Computed values

SCAN run on Al2 Ga1 N4 Sc1 [P4/mmm] finished: mean electron effective mass = 0.28 m_e
r2SCAN+rVV10 run on Bi1 Ge1 Sb1 Se4 [R3m] finished: mean electron effective mass = 1.00 m_e
PBE run on β-Cu2HgI4, uniaxial strain ∥ [110]: +2.4% finished: mean electron effective mass = 0.19 m_e
PBE run on O6 Pb2 Sn1 Zr1 [P4/mmm], at a pressure of 2.5 GPa finished: mean electron effective mass = 0.29 m_e
GFN1-xTB (tight binding) run on Mo3 S8 W1 [Pmm2] (remark: doubtful: it relaxed to a cell whose proportions differ from the given one's by over 8%) finished: mean electron effective mass = 0.83 m_e
LDA run on Cl8 Hf1 Zr1 [P2], (100) biaxial strain, ε = +1% finished: mean electron effective mass = 2.89 m_e
PBE run on MgCd2ZnTe4 [Cm], +1% uniaxial strain along [001], other dimensions held finished: mean electron effective mass = 0.09 m_e
PBE run on Ba1 O6 Pb1 Sn2 [Pm], with the lattice vectors of BaPbTi2O6 finished: mean electron effective mass = 0.27 m_e
PW91 run on Mg1 O3 Zn2 [P6_3mc], at a pressure of 3 GPa finished: mean electron effective mass = 0.23 m_e
r2SCAN run on Al1 In3 N6 Sc2 [Fmmm], Fmmm ordered phase, 67% dissimilar pairs finished: mean electron effective mass = 0.16 m_e
PBEsol run on CuCrO2 [C2/m], +2.4% uniaxial strain along [001] finished: mean electron effective mass = 0.90 m_e
r2SCAN run on Al3 As2 Ga3 Sb4 [Cm] finished: mean electron effective mass = 0.15 m_e
optB88-vdW run on H4 O3 Sr1 [Pmc2_1], (100) biaxial strain, ε = -1.6% finished: mean electron effective mass = 0.48 m_e
PBE+D3(BJ) run on Ga1 In1 Se1 Te1 [P-6m2] (remark: doubtful: the gap is so narrow that the bands may be inverted) finished: mean electron effective mass = 0.05 m_e
LDA run on Al1 Ga2 N3 [P3m1], [1-100]–[0001] shear strain: +4.5% finished: mean electron effective mass = 0.20 m_e
LDA run on Ge1 O8 Ti1 Zr2 [Cm], (100) biaxial strain, ε = +1% finished: mean electron effective mass = 1.61 m_e
PBEsol run on Cu2 S1 [P4_32_12], uniaxial strain ∥ [110]: +0.5% finished: mean electron effective mass = 0.29 m_e
SCAN run on Al1 O6 Sc1 Y2 [P4/mmm] finished: mean electron effective mass = 0.51 m_e
PBE run on Al3 As1 Sb2 [P3m1] finished: mean electron effective mass = 0.09 m_e
PBE run on Cs1 Lu2 Rb1 Se4 [P-1], P-1 atomic arrangement (remark: doubtful) finished: mean electron effective mass = 0.48 m_e
PBE run on C5 Si4 Sn1 [R3m], uniaxial strain ∥ [0001]: +1.6% finished: mean electron effective mass = 0.34 m_e
LDA run on As2STe2 [R3m] (remark: doubtful: the gap is so narrow that the bands may be inverted) finished: mean electron effective mass = 0.08 m_e
rSCAN run on O8 Si3 Ti1 [P-4m2] (remark: doubtful) finished: mean electron effective mass = 3.67 m_e
LDA run on YTaBr7Cl [P1], +2.4% biaxial strain in the (100) plane finished: mean electron effective mass = 1.40 m_e
PBE run on Hf1 Ni2 O6 Sn1 [R3] finished: mean electron effective mass = 2.32 m_e
r2SCAN run on YInO3 [R32] finished: mean electron effective mass = 0.35 m_e
PBE run on In1 Nb1 O2 S2 [P2_1] finished: mean electron effective mass = 0.86 m_e
revPBE+D3 run on monoclinic LiBO2 finished: mean electron effective mass = 0.64 m_e
PBEsol run on Ga1 N6 Sc5 [P-6m2] finished: mean electron effective mass = 0.51 m_e
optB88-vdW run on As2 Ga3 P1 [P3m1] finished: mean electron effective mass = 0.08 m_e
r2SCAN run on Al1 Ga1 P1 Sb1 [Pmm2] finished: mean electron effective mass = 0.16 m_e
LDA run on Cs1 Rb3 Se6 [Cm], (001) biaxial strain, ε = -1.5% finished: mean electron effective mass = 0.51 m_e